Computed values

Compound  Space group  System  Theory  Remark  Surface energy [J/m2]
tetragonal SrCa₂Zn₃  P4/mmm  (101) slab, thickness t = 10.5 Å  HSE06  doubtful: it includes the strain energy of another functional's geometry  0.71
monoclinic ordered In₀.₆Al₀.₄P₀.₈As₀.₂  C2  (100) slab, thickness t = 18.2 Å  r2SCAN  -  1.54
hexagonal MgGa  P6̄m2  (112̄0) slab, thickness t = 7.9 Å  r2SCAN+SOC  -  0.66
tetragonal FeCo₂Al₃  P4/mmm  (110) slab, thickness t = 8.0 Å  GAM  doubtful: it includes the strain energy of another functional's geometry  2.55